Simulation summary

[r2SCAN meta-GGA] PdBiO₄(100) slab (space group Cmmm): surface energy σ = 0.8 J m⁻²